DFT results

intermetallic BaCaAgZn (space group No. 38) by DFT (r2SCAN) → orbital-resolved DOS at EF for Ba 5d (eV⁻¹ per Ba atom) 1.14, orbital-resolved DOS at EF for Ca 3d (eV⁻¹ per Ca atom) 0.48, orbital-resolved DOS at EF for Ag 4d (eV⁻¹ per Ag atom) 0.029, orbital-resolved DOS at EF for Zn 3d (eV⁻¹ per Zn atom) 0.006
strontium tin antimonide Sr2SnSb2 (space group No. 127) by r2SCAN+rVV10 → L* (CIELAB colour) 71, a* value -3, color parameter b* 4, C*ab 5
barium silver selenide BaAg6Se4 (space group No. 187) by DFT (r2SCAN) → formation energy per atom -0.48 eV/atom
La2O7SrTe (space group No. 14) by DFT (r2SCAN) → bandgap pressure coefficient αP 20.3 meV/GPa, calculated volume deformation potential of the band gap aV -2.03 eV, calculated direct-gap volume deformation potential aV -2.01 eV, K 99.9 GPa
intermetallic TiMnRhAl (space group No. 119) by DFT (r2SCAN) → bandgap pressure coefficient αP -2.8 meV/GPa, calculated volume deformation potential of the band gap aV 0.40 eV, calculated direct-gap volume deformation potential aV 0.66 eV, volume scaling exponent of the magnetic moment 0.99, K 146 GPa
BaLa2H8 (space group Immm) by hybrid DFT (HSE06) → calculated direct gap Eg^dir 2.94 eV, calculated electronic band gap Eg with SOC included 2.34 eV
intermetallic Ce2RhIn8 (space group No. 123) by DFT (r2SCAN) → 5d-projected electron count per Ce site in the occupied bands 2.6, band center ε_5d − EF of occupied Ce states -2.24 eV, 4f-projected electron count per Ce site in the occupied bands 1.1, band center ε_4f − EF of occupied Ce states -0.44 eV, 4d-projected electron count per Rh site in the occupied bands 8.4, band center ε_4d − EF of occupied Rh states -2.39 eV
intermetallic BaAu6Zn12 (space group No. 166) by DFT (r2SCAN) → width of the photon-energy range with hyperbolic dispersion 0.00 eV, average interband ε₂ between 800 and 2500 nm 47